{"formula": "bare InAs(110)", "case": "etch step *In + *AsH2 + HBr(g) → *In-Br + AsH3(g) (HBr turning AsH2 into AsH3; once the site has reacted with 2 HBr), 1.57 nm² cell", "xc": "rev-vdW-DF2//r2SCAN+rVV10", "remark": "not checked against measurements; a higher saddle may lie on the way; a lower path may exist; the saddle covers only a later part of the step", "activation barrier relative to the adsorbed reactants [eV]": 0.49, "TS energy relative to isolated reactants [eV]": -0.05}
{"formula": "adsorbate-free InP(110)", "case": "reaction ZnEt2 → ZnEt* + Et* (dissociative adsorption), slab model with a 1.47 nm² lateral cell", "xc": "r2SCAN+rVV10", "remark": "this method missed its lab check on barriers", "activation barrier relative to the adsorbed state [eV]": 0.28, "ETS relative to separated reactants [eV]": -0.91, "reverse activation energy [eV]": 0.54, "overall energy barrier (largest rise from any state to a later one) [eV]": 0.28}
{"formula": "Ge(111) capped by a monolayer of H, one on each topmost Ge", "case": "etch step I2(g) → I (on its neighbour I) + I (on the site's own Ge), with the surface's Ge-I parted (the first reaction of I2 near the Ge-Ge back bond of (*Ge)GeI3; once the site has reacted with 2 HI), periodic surface cell, 1.25 nm² in area", "xc": "rev-vdW-DF2//r2SCAN+rVV10", "remark": "r2SCAN+rVV10 missed its lab check on barriers; another bond may react more easily", "activation barrier relative to the adsorbed state [eV]": 0.66, "transition state energy with respect to the separated reactants [eV]": -0.04, "reverse activation energy [eV]": 0.64}
{"formula": "AlN(10-10), with one NH2 on each top Al and one H on each top N", "case": "reaction N-H* + Ti(NMe2)4 → N-Ti(NMe2)3* + HNMe2 (first ligand exchange), 0.93 nm² cell", "xc": "r2SCAN+rVV10", "remark": "this method missed its lab check on barriers; other bonds change too", "energy barrier relative to the adsorbed reactants [eV]": 0.56, "TS energy relative to isolated reactants [eV]": -0.34, "barrier for the reverse step from an intermediate [eV]": 0.31}
{"formula": "MgCl2(10-14)", "case": "ligand transfer Cl* + Htfac → tfac* + HCl (tfac = trifluoroacetylacetonate), which hands tfac to a top Mg atom (originally bonded to 5 Cl), 1.56 nm² cell", "xc": "ωB97M-V//r2SCAN+rVV10", "remark": "r2SCAN+rVV10 missed its lab check on barriers; a higher saddle may lie on the way; a lower path may exist; the saddle may be that of another motion", "activation barrier relative to the adsorbed state [eV]": 1.35, "transition state energy with respect to the separated reactants [eV]": 0.21, "ETS − E_products(ads) [eV]": 0.09}
{"formula": "F-terminated 4H-SiC(000-1) (one F per surface C atom)", "case": "etch step (*Si)3CF + HF(g) → (*Si)2CHF + *SiF (HF breaking the C-Si back bond), simulation box with 0.98 nm² in-plane area", "xc": "HSE06-D3(BJ)//r2SCAN+rVV10 with a ωB97M-V cluster correction", "remark": "r2SCAN+rVV10 missed its lab check on barriers; on the hexagonally stacked one of this polytype's two terraces; other bonds change too", "activation barrier relative to the adsorbed reactants [eV]": 3.26, "TS energy relative to isolated reactants [eV]": 3.19, "reverse activation energy [eV]": 0.59, "overall energy barrier (largest rise from any state to a later one) [eV]": 3.26}
{"formula": "α-quartz SiO2(10-10) with 7.6 vicinal silanols per nm²", "case": "etch step (*O)3Si(OH) + HF(g) + H2O(g) → (*O)2SiF(OH) + *OH + H2O(g) (HF breaking the Si-O back bond, with H2O as the proton's relay), simulation box with 1.31 nm² in-plane area", "xc": "r2SCAN+rVV10", "remark": "this method missed its lab check on barriers; a higher saddle may lie on the way", "activation barrier relative to the adsorbed reactants [eV]": 1.90, "TS energy relative to isolated reactants [eV]": 0.42, "transition-state energy relative to the adsorbed products [eV]": 0.79}
{"formula": "hydroxylated bixbyite Y2O3(111), with 3.1 bridging OH per nm²", "case": "etch step *Y + *OH + HF(g) + H2O(g) → *Y-F + H2O(g) + H2O(g) (HF turning OH into H2O, with H2O as the proton's relay), 1.94 nm² cell", "xc": "rev-vdW-DF2//r2SCAN+rVV10", "remark": "not checked against measurements; a lower path may exist", "activation barrier relative to the adsorbed state [eV]": 0.44, "transition state energy with respect to the separated reactants [eV]": -0.97, "ETS − E_products(ads) [eV]": 1.31}
{"formula": "amorphous La2O3 network", "case": "reaction La-O + NH3 → La-NH2 + H-O of one molecule with one La-O bond, for a single typical 2.34 Å bond, target La 7-fold coordinated by O, leaving O 4-fold by La at 96°, 102° and 102° to the bond", "xc": "r2SCAN on r2SCAN+rVV10 geometries", "remark": "barely checked against measurements; a learned potential made the glass; other bonds change too; probably about 0.2 eV too low, to judge by coupled cluster on molecules; the search is unsure in glasses with a metal; includes the molecule's move from another atom, where it may react more easily; the attacked bond doesn't fully break; a higher saddle may lie on the way", "E_act with respect to the molecule's most favorable state next to the bond [eV]": 1.44}
{"formula": "hydroxylated (0001) surface of wurtzite-type ZnO, bearing 5.6 bridging OH groups per square nanometre", "case": "reaction OH* + N2H4 → NHNH2* + H2O (surface group's replacement), slab model with a 1.08 nm² lateral cell", "xc": "HSE06-D3(BJ)//r2SCAN+rVV10", "remark": "not checked against measurements; a more strongly bound state lies off this path; the polar slab has an unscreened field; the product isn't quite the equation's", "activation barrier relative to the adsorbed state [eV]": 0.16, "overall activation energy, largest rise from any state to a later one, with desorption included [eV]": 1.19}
{"formula": "H-terminated Si(100)-(2×1) with one H per dimer atom", "case": "reaction Si-H* + NiCp2 → Si-Ni(C5H5)* + CpH (ligand exchange on a hydrogen-ended surface), slab model with a 1.18 nm² lateral cell", "xc": "r2SCAN+rVV10", "remark": "not checked against measurements; a spin crossing wasn't calculated; its electronic state is in doubt", "activation barrier relative to the adsorbed state [eV]": 0.78, "ETS relative to separated reactants [eV]": 0.29, "ΔE‡_rev (referenced to an intermediate) [eV]": 0.41}
{"formula": "clean (100) surface of MgO", "case": "ligand transfer O* + CH3COCl → O-CO(CH3)* + Cl*, which hands Cl to a top Mg atom (originally bonded to 5 O), periodic surface cell, 1.41 nm² in area", "xc": "ωB97M-V//r2SCAN+rVV10", "remark": "not checked against measurements", "activation barrier relative to the adsorbed state [eV]": 0.26, "transition state energy with respect to the separated reactants [eV]": -0.29, "reverse activation energy [eV]": 1.26, "overall barrier (largest rise from any state to a later one) [eV]": 0.26}
{"formula": "β-Si3N4(0001) with NH2 at 6.0 × 10¹⁴ cm⁻² and NH at 6.0 × 10¹⁴ cm⁻²", "case": "reaction Al-N-H* + AlMe3 → Al-N-AlMe2* + CH4 (next cycle's ligand exchange; following N-H* + AlMe3 → N-AlMe2* + CH4 and then N-AlMe2* + NH3 → N-AlMe(NH2)* + CH4 and then N-AlMe(NH2)* + NH3 → N-Al(NH2)2* + CH4; the grafted Al is bonded to one N and two NH2 of the surface), simulation box cross-sectional area: 1.50 nm2", "xc": "RPBE//r2SCAN+rVV10", "remark": "r2SCAN+rVV10 missed its lab check on barriers; other bonds change too", "energy barrier relative to the adsorbed reactants [eV]": 1.35, "TS energy relative to isolated reactants [eV]": 0.50, "transition-state energy relative to the adsorbed products [eV]": 1.89}
{"formula": "bare amorphous Al2O3", "case": "ligand transfer O* + MoF6 → O-MoF5* + F*, which hands F to a top Al atom (originally bonded to 3 O), 1.11 nm² cell", "xc": "RPBE//r2SCAN+rVV10", "remark": "not checked against measurements; a higher saddle may lie on the way; a ligand has nearly transferred in the adsorbed state; one patch of a glass that a learned potential made", "activation barrier relative to the adsorbed state [eV]": 0.01}
{"formula": "amorphous HfF4", "case": "ligand transfer F* + B(CH3)3 → CH3* + BF(CH3)2, which hands CH3 to a top Hf atom (originally bonded to 6 F), 1.39 nm² cell", "xc": "r2SCAN+rVV10", "remark": "this method missed its lab check on barriers; a lower path may exist; one site of one small amorphous model", "activation barrier relative to the adsorbed state [eV]": 0.56, "transition state energy with respect to the separated reactants [eV]": 0.12, "ETS − E_products(ads) [eV]": 0.11, "overall energy barrier, desorption included (largest energy rise from any state to any later state) [eV]": 1.20}
{"formula": "bare monoclinic WO3(001)", "case": "reaction AlMe3 → AlMe2* + Me* (dissociative adsorption), 1.08 nm² cell", "xc": "HSE06-D3(BJ)//r2SCAN+rVV10", "remark": "r2SCAN+rVV10 missed its lab check on barriers; charge probably enters the slab's conduction band, so it's sensitive to the k-mesh and method", "activation barrier relative to the adsorbed state [eV]": 0.76, "overall energy barrier (largest rise from any state to a later one) [eV]": 0.76}